r2SCAN+U run on La2ZnNiO5 (space group Ima2) finished: energy above competing phases = 21 meV/atom
DD-RSH-CAM with spin-orbit coupling run on Ca3SbCl9 (space group Pm-3m) finished: calculated excess of the least direct gap over the band gap by DD-RSH-CAM = 0.00 eV
r2SCAN+U run on zircon-type USiO4 finished: density = 7.14 g/cm³, energy above competing phases = -12 meV/atom [measured: density = 7.155 g/cm³ (coffinite (zircon type), 298 K, X-ray diffraction)]
r2SCAN+U run on In2V2O7 (space group C2) finished: density = 4.19 g/cm³, energy above competing phases = 147 meV/atom
DFT-r2SCAN run on Pd3Sb (space group Pmma) finished: formation energy = -0.39 eV/atom
r2SCAN0 run on LiBeCl3 (space group C222_1) finished: calculated least direct gap = 8.93 eV, density = 1.90 g/cm³, energy above competing phases = 10 meV/atom
r2SCAN+rVV10 run on Na4Ba3Bi4 (space group Immm) finished: magnetic moment = 0.00 μB/atom
DFT-PBE run on Gd2MoO5 (space group C2/m) finished: largest atomic moment = 6.80 μB, magnetisation = 0.00 T, size of the spin polarisation at Fermi level = 0.0 %
DFT-r2SCAN run on Al3O3(PO4) (space group R3m) finished: calculated band gap = 6.28 eV
DFT-r2SCAN run on Ti3Ta5V16 (space group P-43m) (remark: the magnetic order is undecided) finished: magnetic moment = 0.19 μB/atom
DFT-HSE06 run on Ac3NS3 (space group C2/m) finished: calculated least direct gap = 2.70 eV
DFT-PBE run on Li3FeO4 (space group Pmn21) finished: largest atomic moment = 1.93 μB, magnetisation = 0.00 T, lead of parallel spins over the best other order = -5 meV per magnetic atom